Simulation summary

Formula, Case, Theory, Remark, Result
amorphous In-Ga-Zn oxide (In:Ga:Zn = 1:1:4), "O atom (bonded to 2 In and 2 Zn; 2.56 Å from the defect) at an O vacancy holding one H (charge -1; as H on metal; the missing O was bonded to 1 In and 2 Zn; nearest metals Zn at 1.6 Å, Zn at 1.8 Å, In at 1.8 Å, Zn at 2.8 Å and In at 2.9 Å)", DFT-r2SCAN, "such values missed their lab check; a learned potential made the glass; metals trap two of the electrons, and in HSE06 such forms are almost never as stable as charge +1", quadrupole coupling C_Q of ¹⁷O -1.76 MHz; field-gradient asymmetry η 0.15
"amorphous multicomponent oxide with In, Ga and Zn cations in a mole ratio of 1:4:1", "O atom (bonded to 1 In and 2 Ga; 2.60 Å from the defect) at interstitial H (charge -1; as H on metal; nearest metals In at 1.9 Å, Ga at 1.9 Å, Zn at 2.6 Å, Ga at 2.8 Å and Zn at 3.1 Å)", HSE06 on r²SCAN geometries, such values missed their lab check; a learned potential made the glass; usually not the lowest form at this charge; includes a lasting rearrangement of the glass, quadrupole coupling C_Q of ¹⁷O 4.99 MHz
amorphous oxide of Ga and Zn in the atomic ratio 1:5, "O atom (bonded to 4 Zn at 1.88 to 2.07 Å), quenched sample no. 7, free of defects", DFT-r2SCAN, such values missed their lab check; a learned potential made the glass, quadrupole coupling C_Q of ¹⁷O 2.90 MHz; field-gradient asymmetry η 0.57
amorphous Ga-Zn oxide (Ga:Zn = 5:1), "O atom (bonded to 2 Ga and 1 Zn at 1.82 to 2.02 Å), defect-free, quenched sample 3", HSE06 on r²SCAN geometries, such values missed their lab check; a learned potential made the glass, quadrupole coupling C_Q of ¹⁷O 6.73 MHz
"amorphous multicomponent oxide with In, Ga and Zn cations in a mole ratio of 5:1:6", "O atom (bonded to 2 In and 1 Zn; to 2 In and 2 Zn without the defect; 1.51 Å from the defect) at interstitial H (charge -1; as a hydroxyl; nearest metals Zn at 2.2 Å, Zn at 2.4 Å, In at 2.5 Å, Zn at 2.7 Å and In at 2.7 Å)", LAK on r²SCAN geometries, "such values missed their lab check; a learned potential made the glass; it may ionize in a larger cell; metals trap two of the electrons, and in HSE06 such forms are almost never as stable as charge +1", quadrupole coupling C_Q of ¹⁷O 2.53 MHz
amorphous oxide of In and Zn in the atomic ratio 2:1, "O atom (bonded to 2 In and 2 Zn; 3.73 Å from the defect) at interstitial H (charge +1; as a hydroxyl; nearest metals Zn at 2.4 Å, In at 2.6 Å, In at 2.8 Å, In at 2.8 Å and In at 3.4 Å)", HSE06 on r²SCAN geometries, such values missed their lab check; a learned potential made the glass; includes a lasting rearrangement of the glass, quadrupole coupling C_Q of ¹⁷O 2.64 MHz
amorphous InGaZnO4 of low density (5.53 g/cm³), "O atom (bonded to 4 In; 3.35 Å from the defect) at an O vacancy with one H 2.7 Å away (charge -1; as H on metal; the missing O was bonded to 2 In and 1 Zn; the metals nearest to the vacant site are Zn at 1.7 Å, In at 1.7 Å, In at 2.3 Å, Zn at 3.2 Å and In at 3.3 Å)", LAK on r²SCAN geometries, "such values missed their lab check; a learned potential made the glass; metals trap two of the electrons, and in HSE06 such forms are almost never as stable as charge +1", quadrupole coupling C_Q of ¹⁷O -1.74 MHz
"amorphous multicomponent oxide with In, Ga and Zn cations in a mole ratio of 2:1:3", "O atom (bonded to 4 Zn; 3.82 Å from the defect) at interstitial H (charge -1; as a hydroxyl; nearest metals Zn at 2.5 Å, Ga at 2.7 Å, Zn at 2.7 Å, In at 2.9 Å and In at 2.9 Å)", DFT-r2SCAN, "such values missed their lab check; a learned potential made the glass; it may ionize in a larger cell; metals trap two of the electrons, and in HSE06 such forms are almost never as stable as charge +1; includes a lasting rearrangement of the glass", quadrupole coupling C_Q of ¹⁷O -1.39 MHz; field-gradient asymmetry η 0.17
amorphous oxide of In and Ga in the atomic ratio 2:1, "O atom (bonded to 2 In and 1 Ga; to 3 In and 1 Ga without the defect; 2.90 Å from the defect) at an O vacancy (charge 0; the missing O was bonded to 2 In and 1 Ga; nearest metals In at 1.7 Å, In at 1.9 Å, Ga at 2.0 Å, In at 3.6 Å and In at 3.8 Å)", DFT-r2SCAN, such values missed their lab check; a learned potential made the glass, quadrupole coupling C_Q of ¹⁷O 3.46 MHz; field-gradient asymmetry η 0.39
"amorphous multicomponent oxide with In, Ga and Zn cations in a mole ratio of 3:1:1", "O atom (bonded to 2 In and 1 Ga; 2.55 Å from the defect) at an O vacancy holding two H (charge 0; as two H on metals; the missing O was bonded to 3 In and 1 Zn; nearest metals In at 2.1 Å, In at 2.1 Å, Zn at 2.3 Å, In at 2.5 Å and Zn at 2.9 Å)", HSE06 on r²SCAN geometries, such values missed their lab check; a learned potential made the glass, quadrupole coupling C_Q of ¹⁷O 5.26 MHz
"amorphous multicomponent oxide with In, Ga and Zn cations in a mole ratio of 2:3:1", "O atom (bonded to 1 In and 2 Ga; 2.66 Å from the defect) at an O vacancy (charge +2; the missing O was bonded to 2 In and 1 Ga; nearest metals In at 2.1 Å, In at 2.4 Å, Ga at 2.8 Å, Ga at 3.1 Å and Zn at 3.3 Å)", LAK on r²SCAN geometries, such values missed their lab check; a learned potential made the glass; includes a lasting rearrangement of the glass, quadrupole coupling C_Q of ¹⁷O 4.46 MHz
"amorphous multicomponent oxide with In, Ga and Zn cations in a mole ratio of 5:1:3", "O atom (bonded to 4 In and 1 Zn at 2.14 to 2.51 Å), quenched sample no. 6, free of defects", DFT-r2SCAN, such values missed their lab check; a learned potential made the glass, quadrupole coupling C_Q of ¹⁷O 3.17 MHz; field-gradient asymmetry η 0.33
Ga₂O₃ with an amorphous structure, "O atom (bonded to 3 Ga at 1.85 to 1.95 Å), quenched sample no. 5, free of defects", HSE06 on r²SCAN geometries, such values missed their lab check; a learned potential made the glass, quadrupole coupling C_Q of ¹⁷O 5.01 MHz
amorphous oxide of Ga and Zn in the atomic ratio 2:1, "O atom (bonded to 2 Ga and 2 Zn; 3.28 Å from the defect) at interstitial H (charge +1; as a hydroxyl; nearest metals Ga at 2.4 Å, Zn at 2.5 Å, Ga at 2.5 Å, Ga at 2.6 Å and Zn at 3.3 Å)", DFT-r2SCAN, such values missed their lab check; a learned potential made the glass, quadrupole coupling C_Q of ¹⁷O -3.97 MHz; field-gradient asymmetry η 0.61
amorphous oxide of In and Ga in the atomic ratio 1:2, "O atom (bonded to 1 In and 2 Ga; 2.55 Å from the defect) at an O vacancy holding one H (charge -1; as H on metal; the missing O was bonded to 3 Ga; nearest metals Ga at 1.6 Å, Ga at 2.1 Å, Ga at 2.9 Å, In at 3.1 Å and In at 3.4 Å)", HSE06 on r²SCAN geometries, "such values missed their lab check; a learned potential made the glass; metals trap two of the electrons, and in HSE06 such forms are almost never as stable as charge +1; includes a lasting rearrangement of the glass", quadrupole coupling C_Q of ¹⁷O 5.78 MHz
amorphous oxide of In and Zn in the atomic ratio 1:3, "O atom (bonded to 2 In and 2 Zn; to 1 In and 2 Zn without the defect; 3.90 Å from the defect) at an O vacancy holding two H (charge +2; as one H on metal and a hydroxyl; the missing O was bonded to 1 In and 3 Zn; nearest metals In at 1.9 Å, Zn at 2.2 Å, Zn at 2.2 Å, Zn at 2.3 Å and In at 3.3 Å)", HSE06 on r²SCAN geometries, such values missed their lab check; a learned potential made the glass, quadrupole coupling C_Q of ¹⁷O -1.90 MHz
"amorphous multicomponent oxide with In, Ga and Zn cations in a mole ratio of 1:3:2", "O atom (bonded to 1 In, 1 Ga and 2 Zn at 1.91 to 2.16 Å), quenched sample no. 8, free of defects", DFT-r2SCAN, such values missed their lab check; a learned potential made the glass, quadrupole coupling C_Q of ¹⁷O 3.42 MHz; field-gradient asymmetry η 0.57
"amorphous multicomponent oxide with In, Ga and Zn cations in a mole ratio of 3:2:1", "O atom (bonded to 3 In; 3.79 Å from the defect) at an O vacancy (charge 0; the missing O was bonded to 3 In and 1 Ga; nearest metals Ga at 1.6 Å, In at 2.0 Å, In at 2.6 Å, In at 2.6 Å and In at 3.6 Å)", HSE06 on r²SCAN geometries, such values missed their lab check; a learned potential made the glass, quadrupole coupling C_Q of ¹⁷O 5.66 MHz
"amorphous multicomponent oxide with In, Ga and Zn cations in a mole ratio of 2:1:1", "O atom (bonded to 2 In, 1 Ga and 1 Zn; 3.98 Å from the defect) at interstitial H (charge +1; as a hydroxyl; nearest metals Zn at 2.5 Å, In at 2.6 Å, Zn at 2.7 Å, Ga at 2.9 Å and Zn at 2.9 Å)", HSE06 on r²SCAN geometries, such values missed their lab check; a learned potential made the glass; includes a lasting rearrangement of the glass, quadrupole coupling C_Q of ¹⁷O 2.83 MHz
"amorphous multicomponent oxide with In, Ga and Zn cations in a mole ratio of 1:2:1", "O atom (neighbours Ga at 1.81 Å (which has 4 O), Zn at 2.08 Å (5 O), In at 2.14 Å (5 O); 2.91 Å from the defect) at interstitial H (charge -1; as H on metal; nearest metals Ga at 1.6 Å, Zn at 2.6 Å, Ga at 2.8 Å, Zn at 2.9 Å and In at 3.0 Å)", HSE06 on r²SCAN geometries, such values missed their lab check; a learned potential made the glass; usually not the lowest form at this charge; includes a lasting rearrangement of the glass, quadrupole coupling C_Q of ¹⁷O 6.30 MHz; field-gradient asymmetry η 0.53
amorphous oxide of In and Zn in the atomic ratio 1:1, "O atom (bonded to 3 In and 2 Zn at 2.06 to 2.31 Å), quenched sample no. 6, free of defects", HSE06 on r²SCAN geometries, such values missed their lab check; a learned potential made the glass, quadrupole coupling C_Q of ¹⁷O -0.64 MHz
amorphous oxide of In and Zn in the atomic ratio 5:1, "O atom (bonded to 2 In and 1 Zn; 3.80 Å from the defect) at interstitial H (charge -1; as a hydroxyl; nearest metals Zn at 2.3 Å, Zn at 2.6 Å, In at 2.7 Å, In at 2.7 Å and In at 3.0 Å)", LAK on r²SCAN geometries, "such values missed their lab check; a learned potential made the glass; it may ionize in a larger cell; metals trap two of the electrons, and in HSE06 such forms are almost never as stable as charge +1; includes a lasting rearrangement of the glass", quadrupole coupling C_Q of ¹⁷O 3.11 MHz
amorphous oxide of In and Ga in the atomic ratio 1:5, "O atom (bonded to 1 In and 2 Ga; 3.47 Å from the defect) at an O vacancy holding one H (charge -1; as H on metal; the missing O was bonded to 4 Ga; nearest metals Ga at 1.4 Å, Ga at 1.8 Å, Ga at 2.3 Å, Ga at 2.5 Å and Ga at 3.3 Å)", LAK on r²SCAN geometries, "such values missed their lab check; a learned potential made the glass; it may ionize in a larger cell; metals trap two of the electrons, and in HSE06 such forms are almost never as stable as charge +1", quadrupole coupling C_Q of ¹⁷O 5.75 MHz
amorphous oxide of Ga and Zn in the atomic ratio 1:1, "O atom (bonded to 2 Ga and 2 Zn at 1.83 to 2.47 Å), quenched sample no. 8, free of defects", DFT-r2SCAN, such values missed their lab check; a learned potential made the glass, quadrupole coupling C_Q of ¹⁷O 4.87 MHz; field-gradient asymmetry η 0.62
"amorphous multicomponent oxide with In, Ga and Zn cations in a mole ratio of 1:3:6", "O atom (bonded to 1 Ga and 2 Zn at 1.84 to 1.94 Å), quenched sample no. 7, free of defects", DFT-r2SCAN, such values missed their lab check; a learned potential made the glass, quadrupole coupling C_Q of ¹⁷O 3.16 MHz; field-gradient asymmetry η 0.39
amorphous In-Ga oxide (In:Ga = 3:1), "O atom (bonded to 3 In and 1 Ga; 3.10 Å from the defect) at interstitial H (charge +1; as a hydroxyl; nearest metals In at 2.4 Å, In at 2.6 Å, In at 2.6 Å, In at 2.8 Å and In at 2.9 Å)", HSE06 on r²SCAN geometries, such values missed their lab check; a learned potential made the glass, quadrupole coupling C_Q of ¹⁷O 1.69 MHz
"amorphous multicomponent oxide with In, Ga and Zn cations in a mole ratio of 2:1:2", "O atom (bonded to 1 Ga and 3 Zn; 3.97 Å from the defect) at an O vacancy holding one H (charge +1; as H on metal; the missing O was bonded to 1 In and 3 Zn; nearest metals Zn at 1.9 Å, Zn at 2.3 Å, Zn at 2.5 Å, In at 2.8 Å and Zn at 3.8 Å)", DFT-r2SCAN, such values missed their lab check; a learned potential made the glass, quadrupole coupling C_Q of ¹⁷O 1.66 MHz; field-gradient asymmetry η 0.64
amorphous In-Ga-Zn oxide (In:Ga:Zn = 3:1:2), "O atom (bonded to 3 In and 1 Zn; 3.51 Å from the defect) at an O vacancy (charge +2; the missing O was bonded to 2 In and 1 Zn; nearest metals Zn at 2.2 Å, In at 2.6 Å, In at 2.6 Å, Zn at 2.9 Å and In at 3.1 Å)", LAK on r²SCAN geometries, such values missed their lab check; a learned potential made the glass, quadrupole coupling C_Q of ¹⁷O -1.56 MHz
"amorphous multicomponent oxide with In, Ga and Zn cations in a mole ratio of 4:1:1", "O atom (bonded to 3 In and 1 Zn; 2.96 Å from the defect) at interstitial H (charge +1; as a hydroxyl; nearest metals Zn at 2.3 Å, Ga at 2.5 Å, In at 2.6 Å, In at 3.4 Å and In at 3.4 Å)", DFT-r2SCAN, such values missed their lab check; a learned potential made the glass; includes a lasting rearrangement of the glass, quadrupole coupling C_Q of ¹⁷O 3.30 MHz; field-gradient asymmetry η 0.89
amorphous oxide of In and Ga in the atomic ratio 1:1, "O atom (bonded to 1 In and 2 Ga at 1.83 to 2.24 Å) (the lower in coupling of 2 such), quenched sample no. 7, free of defects", HSE06 on r²SCAN geometries, such values missed their lab check; a learned potential made the glass, quadrupole coupling C_Q of ¹⁷O 3.86 MHz
amorphous oxide of In and Zn in the atomic ratio 1:5, "O atom (bonded to 1 In and 4 Zn at 1.93 to 2.33 Å), quenched sample no. 3, free of defects", DFT-r2SCAN, such values missed their lab check; a learned potential made the glass, quadrupole coupling C_Q of ¹⁷O -1.56 MHz; field-gradient asymmetry η 0.64
amorphous oxide of In and Zn in the atomic ratio 1:2, "O atom (bonded to 1 In and 3 Zn; 4.00 Å from the defect) at an O vacancy holding one H (charge -1; as H on metal; the missing O was bonded to 2 In and 2 Zn; nearest metals Zn at 1.9 Å, In at 1.9 Å, Zn at 2.4 Å, In at 2.6 Å and Zn at 3.0 Å)", DFT-r2SCAN, "such values missed their lab check; a learned potential made the glass; it may ionize in a larger cell; metals trap two of the electrons, and in HSE06 such forms are almost never as stable as charge +1", quadrupole coupling C_Q of ¹⁷O -1.80 MHz; field-gradient asymmetry η 0.26